Calculations on the gas-phase dissociation SnMe(NH2) → SnMe + NH2 with r2SCAN-D4//ωB97X-D3(BJ) (remark: not checked against measurements) yield a bond dissociation energy at 0 K of 3.12 eV.

Calculations on Cp adsorbed on Si-terminated TaSi2(10-12) with rev-vdW-DF2 yield a net QTAIM charge on the adsorbate of -0.66 e, a ΔΦ (after minus before adsorption) at one adsorbate per 1.53 nm² of -0.46 eV and a maximum harmonic vibrational wavenumber of the adsorbate of 3132 1/cm.

With ωB97M-V/SMD//B3LYP-D4 with no outer waters, we obtain for [Cu(C₂H₃N₃)₂(H₂O)₃]²⁺(aq) (square pyramidal, doublet, ligand bound by 2 ring N, protonated at ring N ×2; ligand, in any protonation state: 1,2,4-triazole) a Cu-N(ring) bond order (Wiberg) of 0.25, a lowest Cu–O(H2O) WBI of 0.07 and a largest Cu–O(water) Wiberg bond index of 0.17.

With harmonic transition-state theory on RPBE//rev-vdW-DF2, we obtain for the reaction Ti(CH3)2* + H* → Ti(CH3)* + CH4* on N/Ti-terminated TiN(100) (remark: only an estimate, as no saddle converged) a log10 kb (s⁻¹ per site, unit coverages) at 300 °C of 12.7.